Compound & Symmetry & System & Functional & Remark & Result \\
\hline
ordered Cd$_{0.5}$Zn$_{0.5}$S$_{0.75}$Te$_{0.25}$ & P3m1 & on the lattice of Mg2Zn2S3Te & hybrid DFT (HSE06) & - & theoretical E$_{gap}$ 0.52 eV \\
LuVO4 & Cmcm & - & DFT (r2SCAN) & - & static relative permittivity 11.3 \\
TiSiC$_{2}$ & P6$_{3}$mc & - & PET-OMAD-S+D3(BJ) (machine-learned potential) & - & average volume per atom 11.4 Å3/atom \\
Mg5CdZn2O8 & P4/mmm & at 5 GPa & G0W0+BSE & - & refractive index n at 589 nm with electron-hole interaction 1.928 \\
yttrium manganese gallium carbide YMn2Ga2C & P4/mmm, tetragonal & [100] axis strained by -3%, remaining dimensions unchanged & MACE-MPA-0 (machine-learned potential) & - & lowest ω$_{opt}$(Γ) (< 0 if imaginary) -40.96 cm⁻¹ \\
SnHg2TeSSe & P21, monoclinic & at 1 gigapascals & DFT (PBEsol) & doubtful & distance from S to its farthest first-shell neighbor 2.664 Å \\
PdCuS$_{2}$ & Pmna & - & WC & - & electronic density of states near the Fermi level (within about 0.2 eV) 0.289 states/eV per atom \\
ordered Mg$_{0.25}$Hg$_{0.75}$S$_{0.5}$Te$_{0.5}$ & Amm2 & - & hybrid DFT (HSE06) & - & average volume per atom 29.8 Å3/atom \\
InGa$_{6}$P$_{7}$ & R3m & - & HISS & - & theoretical smallest direct gap 2.370 eV \\
BiYO3 & R-3 & - & HSE06+D3(BJ) & - & E$_{f}$ -2.45 eV atom⁻¹ \\
La$_{2}$Al$_{2}$Te & R-3m & - & rSCAN & - & electronic density of states near the Fermi level (within about 0.2 eV) 0.464 states/eV per atom \\
GaAl$_{2}$B$_{2}$N$_{5}$ & Imm2 & - & PET-OMAD-S (machine-learned potential) & - & average volume per atom 8.6 Å3/atom \\